Task: estimate the rev-vdW-DF2 result for Cu(acac)2* → Cu(acac)* + acac* on Cu(111) (acac: acetylacetonate) (remark: this method puts whole depositions too far uphill).
Answer: ΔrE for separately adsorbed species -0.04 eV

Q: What does RPBE//r²SCAN+rVV10 give for the reaction SiH2(g) → SiH2* (addition to dangling bonds; the Si atom bridges the two sites) at the two atoms of one dimer (bare Si and bare Si) on Si(001)-(2×1) with all other surface sites capped by H (2.36 nm² slab cell) (remark: not checked against measurements; a structure isn't fully relaxed)?
A: The reaction energy relative to the separated reactants is -3.12 eV.

Q: What does optB88-vdW//rev-vdW-DF2 give for breakdown of Ir(CO)2 already adsorbed on Al/Ir-terminated IrAl(110) into Ir(CO)* and CO* (remark: this method puts whole depositions too far uphill)?
A: The ΔrE for separately adsorbed species is 0.04 eV.

Q: What does r²SCAN+rVV10//rev-vdW-DF2 give for loss of one H atom from adsorbed SiH2F2 to the surface, forming SiHF2* and H*, on Si-terminated MoSi2(112) in the tetragonal phase (remark: not checked against measurements)?
A: The ΔrE for separately adsorbed species is -1.17 eV.

Q: What does r²SCAN+rVV10 give for the reaction O-H* + SiMe2(NMe2)2 → O-SiMe2(NMe2)* + HNMe2 (SiMe2(NMe2)2 = bis(dimethylamino)dimethylsilane) on a-TiO2 (4.1 OH/nm²) (lateral cell area: 1.46 nm²) (remark: not checked against measurements; one patch of a glass that a learned potential made)?
A: The E(adsorbed products) − E(separated reactants) is -2.08 eV, the ΔE, separated reactants → separated products is -1.45 eV and the byproduct desorption energy, E_des is 0.62 eV.

Q: What does rev-vdW-DF2 give for the reaction H2* + Cl* → HCl* + H* on Al-terminated Al3Ta(110) (remark: not checked against measurements)?
A: The ΔrE for separately adsorbed species is 1.46 eV.

Q: What does r²SCAN+rVV10//rev-vdW-DF2 give for the Al(CH3)2Cl* + RuCl2(CO)3* → Al(CH3)2Cl2* + RuCl(CO)3* step on the (100) surface of RuAl with Al termination (remark: this method puts whole depositions too far uphill)?
A: The ΔrE for separately adsorbed species is -0.69 eV.

Task: estimate the rev-vdW-DF2 result for the reaction SiN* → N* + Si* on Al/Ni-terminated NiAl(110) (remark: not checked against measurements).
Answer: ΔrE for separately adsorbed species 0.40 eV

Task: estimate the rev-vdW-DF2 result for the reaction Pt(MeCp)(CH3)3* → Pt(CH3)3* + (MeCp)* on Pt(111) (remark: this method puts whole depositions too far uphill).
Answer: ΔrE for separately adsorbed species -2.26 eV

Task: estimate the rev-vdW-DF2 result for the reaction CoCp(CO)* → Co(CO)* + (Cp)* on Co/Si-terminated CoSi(100) (remark: this method puts whole depositions too far uphill).
Answer: ΔrE for separately adsorbed species 0.90 eV

Task: estimate the r²SCAN+rVV10//rev-vdW-DF2 result for the reaction HCOOH* → HCOO* + H* on Rh(111) precovered with 4.0 C per nm² (1.01 nm² cell) (remark: not checked against measurements; the slab's lower magnetic state isn't used).
Answer: ΔrE for separately adsorbed species -0.34 eV

Q: What does HSE06-D3(BJ)//r²SCAN+rVV10 give for the reaction MoCl5 → MoCl4* + Cl* at a full inhibitor layer of trichloro(propyl)silane (bound by Si(nPr)Cl3 + H* → SiC3H7Cl2* + HCl; 2.7 per nm²) on a-Al2O3 (7.2 OH/nm²) (lateral cell area: 1.11 nm²) (remark: not checked against measurements; in the adsorbed product the ligand only bridges to the surface; one patch of a glass that a learned potential made; the slab has a lower form)?
A: The E(adsorbed products) − E(separated reactants) is 0.20 eV.

Q: What does RPBE//rev-vdW-DF2 give for the reaction TiCl4* + Si* → TiCl3* + SiCl* on Si/Ti-terminated C54-TiSi2(131) (axes a < b < c) (remark: this method puts whole depositions too far uphill)?
A: The ΔrE for separately adsorbed species is -0.54 eV.

Task: estimate the r²SCAN+rVV10//rev-vdW-DF2 result for the reaction MoO(EtCp)* → MoO* + (EtCp)* on Mo(110) (remark: this method puts whole depositions too far uphill).
Answer: ΔrE for separately adsorbed species 0.46 eV

Q: What does optB88-vdW//rev-vdW-DF2 give for CH3NH2* → CH3* + NH2* on Si-terminated IrSi(011) (lattice parameters b < a < c) (remark: not checked against measurements)?
A: The ΔrE for separately adsorbed species is -0.70 eV.

Q: What does rev-vdW-DF2 give for the reaction CHC(C)O* → CC(C)O* + H* on Ru(10-15) (remark: not checked against measurements)?
A: The ΔrE for separately adsorbed species is 0.02 eV.